Calculated properties

| Formula | Symmetry | System | Functional | Surface formation energy [J m⁻²] |
|---|---|---|---|---|
| CrB-type CaSi | - | (001) facet, d_slab = 5.8 Å | PBE+D3(BJ) | 1.16 |
| Cd2Hg3SeTe4 | Imm2 | (100) surface, 4.6 Å film | MACE-MPA-0 (machine-learned potential) | 0.10 |